Computed values

With HSE06 on r2SCAN geometries, we obtain for an O vacancy (charge +1; the missing O was bonded to 2 In, 1 Ga and 1 Zn; nearest metals Zn at 2.2 Å, In at 2.2 Å, In at 2.4 Å, Ga at 2.8 Å and Zn at 3.2 Å) in amorphous InGaZnO4 (remark: not checked against measurements; a learned potential made the glass; it may ionize in a larger cell; this form is never the stable one in HSE06) a standard deviation of the whole ESR pattern from In, Ga and H hyperfine splittings of 365.3 mT, a standard deviation of the whole ESR pattern from In, Ga and H hyperfine splittings (without the nucleus that adds most) of 39.5 mT and a participation ratio of the spin (as a share of a cell of about 170 atoms) of 0.045.